Simulation summary

Compound & Symmetry & Method & Formation energy [eV/atom] & experiment \\
\hline
potassium metaarsenate & P-1, triclinic & r2SCAN meta-GGA & -1.67 & - \\
Al2 Hg1 Se2 & R-3m, rhombohedral & vdW-DF3-opt2 & -0.55 & - \\
Ac2SnTe & I41/amd & r2SCAN meta-GGA & -1.41 & - \\
Bi2 Er6 Mn1 & P-62m, hexagonal & r²SCAN+rVV10 & -0.56 & - \\
O8 Sr6 Zr1 & Fm-3m, cubic & r²SCAN0 & -3.17 & - \\
Ba1 K1 O4 V1 & Pnma, orthorhombic & r²SCAN+rVV10 & -2.92 & - \\
O2 Sc5 & C2/c, monoclinic & r²SCAN+rVV10 & -1.83 & - \\
yttrium monocarbide & C2/m, monoclinic & rev-vdW-DF2 & -0.33 & - \\
MgHgCd2S4 & Pmn21 & r²SCAN+rVV10 & -0.85 & - \\
Ba2 N5 W2 & C2/m, monoclinic & r2SCAN meta-GGA & -0.92 & - \\
α-titanium & P6$_{3}$/mmc, hexagonal & r2SCAN meta-GGA & 0.02 & - \\
triclinic cupric tungstate & P-1, triclinic & r²SCAN+U+rVV10 & -1.75 & formation enthalpy -1105 kJ/mol (298 K) \\
Fe4 H4 Li12 N1 O32 P7 & P1, triclinic & r²SCAN+U & -2.17 & - \\
Cd1 O2 Sr1 & Pnma, orthorhombic & r2SCAN meta-GGA & -2.12 & - \\
Fe2 Si2 Zr1 & Pbcm, orthorhombic & r2SCAN meta-GGA & -0.55 & - \\
Au1 Hf1 Ni4 & F-43m, cubic & r2SCAN meta-GGA & -0.43 & - \\
Al6 Fe6 Y1 & Immm, orthorhombic & r2SCAN meta-GGA & -0.33 & - \\
zinc aluminate spinel & Fd-3m, cubic & r²SCANh & -2.93 & formation enthalpy -2071.1 kJ/mol (cubic, 298 K) \\
Ba1 Sb1 Te3 & P2$_{1}$2$_{1}$2$_{1}$, orthorhombic & r²SCAN+rVV10 & -0.94 & - \\
Ba8Zn7SnAs8F8 & I-4m2 & r²SCANh & -2.09 & - \\
Hf4 N3 Sn1 & P6$_{3}$/mmc, hexagonal & r2SCAN meta-GGA & -1.48 & - \\
N4 Sc1 Ti3 & R-3m, rhombohedral & r2SCAN meta-GGA & -2.00 & - \\
O7 Ta2 Zn2 & C2/m, monoclinic & r²SCANh & -2.50 & - \\
Cu1 Sn2 Zr1 & P4/nmm, tetragonal & r2SCAN meta-GGA & -0.33 & - \\
DyBiBr6 & R3 & r²SCAN+rVV10 & -1.47 & - \\
stillwellite-type barium borophosphate & - & r2SCAN meta-GGA & -2.91 & - \\
Fe3 Ti5 & P4/mmm, tetragonal & r2SCAN meta-GGA & -0.12 & - \\
Bi4 Sb3 Te1 & Pm, monoclinic & r²SCAN+rVV10 & -0.01 & - \\
Bi12 Pt4 Sr1 & Im-3, cubic & r²SCAN+rVV10 & -0.28 & - \\
Pt3 Zr5 & P6$_{3}$/mcm, hexagonal & r2SCAN meta-GGA & -0.90 & - \\
β-cesium lead iodide dibromide & - & r2SCAN meta-GGA & -1.39 & - \\
O6 Sc3 Y1 & Ia-3, cubic & r2SCAN meta-GGA & -3.84 & - \\